formula & case & method & remark & log10 of the equilibrium site occupancy (fraction of sites) by the intact molecule at 250 °C, neglecting reactions \\
\hline
bare Ru(0001) slab & bis(cyclopentadienyl)ruthenium adsorbed on a full inhibitor layer of trimethoxy(propyl)silane (bound by Si(nPr)(OMe)3 → SiC6H15O3* + ½ H2; 1.9 per nm²), supercell area 1.57 nm², p$_{gas}$ = 10 Pa & transition-state theory on rev-vdW-DF2//r²SCAN+rVV10 & not checked against measurements; with estimated vibrations & -7.2 \\
methylated amorphous SiO2 (a model of SiOCH), with 2.8 Si-CH3 and 1.4 OH per nm² & tricarbonyl(trimethylenemethane)ruthenium adsorbed on a full inhibitor layer of (dimethylamino)dimethyl(3,3,3-trifluoropropyl)silane (bound by SiMe2(C2H4CF3)(NMe2) + H* → SiC5H10F3* + C2H7N; 0.7 per nm²), 1.45 nm² cell, gas at 10 Pa & transition-state theory on r²SCAN+rVV10 & not checked against measurements; one patch of a glass that a learned potential made; the slab may have a lower form; with estimated vibrations & -8.7 \\
amorphous Al$_{2}$O$_{3}$ surface with an OH density of 7.2 nm⁻² & bis(ethylbenzene)molybdenum adsorbed on a full inhibitor layer of bis(dimethylamino)dimethylsilane (bound by SiMe2(NMe2)2 + H* → SiC4H12N* + C2H7N; 1.8 per nm²), supercell area 1.11 nm², p$_{gas}$ = 10 Pa & transition-state theory on r²SCAN+rVV10 & not checked against measurements; crowded by its periodic images; one patch of a glass that a learned potential made; the slab has a lower form; with estimated vibrations & -7.4 \\
bare W(110) slab & bis(diethylamino)silane adsorbed on a full inhibitor layer of (dimethylamino)trimethylsilane (bound by SiMe3(NMe2) → SiC5H14N* + ½ H2; 2.0 per nm²), supercell area 1.48 nm², p$_{gas}$ = 10 Pa & transition-state theory on r²SCAN+rVV10 & not checked against measurements; it binds more strongly between the inhibitors; rates may be too high at low temperature; with estimated vibrations & -9.6 \\
a-Si$_{3}$N$_{4}$ slab terminated by NH$_{2}$ (4.3 nm⁻²) and NH (4.3 nm⁻²) & bis(ethylcyclopentadienyl)ruthenium adsorbed on a full inhibitor layer of methanesulfonic acid (bound by MeSO3H + NH2* → CH3SO3* + NH3; 3.4 per nm²), less one molecule per cell,, supercell area 1.16 nm², p$_{gas}$ = 10 Pa & transition-state theory on r²SCAN+rVV10 & not checked against measurements; one patch of a glass that a learned potential made; the slab has a lower form; with estimated vibrations & -6.7 \\
bare TiN(100) surface & bis(cyclopentadienyl)ruthenium adsorbed on a full inhibitor layer of butanethiol (bound by BuSH → C4H9S* + ½ H2; 5.6 per nm²), less one molecule per cell,, supercell area 1.78 nm², p$_{gas}$ = 10 Pa & transition-state theory on optB88-vdW//r²SCAN+rVV10 & not checked against measurements; the reference layer relaxed to a lower form; with estimated vibrations & -6.8 \\
bare Cu(111) slab & HfCl4 adsorbed on a full inhibitor layer of pyridine (bound by pyridine → C5H4N* + ½ H2; 4.7 per nm²), supercell area 1.48 nm², p$_{gas}$ = 10 Pa & transition-state theory on rev-vdW-DF2//r²SCAN+rVV10 & not checked against measurements; with estimated vibrations & -10.2 \\
bare Mo(110) slab & Mo(CO)6 adsorbed on a full inhibitor layer of butylphosphonic acid (bound by BuPO3H2 → PC4H10O3* + ½ H2; 5.9 per nm²), supercell area 1.54 nm², p$_{gas}$ = 10 Pa & transition-state theory on r²SCAN+rVV10 & not checked against measurements; with estimated vibrations & -9.7 \\